Simulation summary

At the r²SCAN level, Cr on Hf's site in monoclinic HfO2 (space group P21/c) (in its lowest form at each charge) (remark: not checked against measurements) shows an Ω_rel for q = -1 with EF at the valence-band maximum of -1.4 Å3 and a charge-state -1 relaxation volume, Fermi level pinned to the conduction band edge of -2.3 Å3.
According to HSE, a pair made of substitutional C and F at an interstitial site in c-Si (in its lowest form at each charge) has an Ω_rel for q = +1 with EF at the valence-band maximum of -12.3 Å3, a charge-state +1 relaxation volume, Fermi level pinned to the conduction band edge of -15.1 Å3, a minimum dE_f/dε over defect orientations for biaxial tensile strain in the (001) plane, q = +1, EF at the VBM of 76 meV/%, a largest (most positive) strain derivative of the formation energy among defect orientations, (001) biaxial tension, charge state +1, Fermi level at the valence band maximum of 103 meV/%, a dE_f/dε for uniaxial stress ∥ [110] (ε > 0 in tension, q = +1, EF = E_VBM, min. over orientations) of -10 meV/% and an upper limit over orientations of the formation energy vs. tensile strain slope, uniaxial stress along [110], charge +1, Fermi energy at the valence band edge of 90 meV/%.